DFT results

Calculations on B on Al's site next to interstitial N in wurtzite AlN in P63mc (charge 0, spin 1/2, about Cs symmetry, nucleus: Al with 4 N at 1.88 to 1.91 Å, 4.21 Å from the atom with the most spin, mean of 2 alike) with r²SCAN on HSE06 geometries yield a quadrupole coupling constant C<sub>Q</sub>(²⁷Al) of 1.64 MHz and a spin density integrated over the atom's Voronoi cell of 0.003 electrons.
With DD-PBE0 on HSE06 geometries, we obtain for a C<sub>O</sub>-Ga<sub>Al</sub> pair in sapphire (aluminium oxide) (charge +1, spin 1/2, about C1 symmetry, nucleus: Al with 6 O at 1.81 to 2.00 Å, 2.93 Å from the atom with the most spin) (remark: this charge is never the stable one) a quadrupole coupling constant C<sub>Q</sub>(²⁷Al) of 6.11 MHz and a spin density integrated over the atom's Voronoi cell of 0.006 electrons.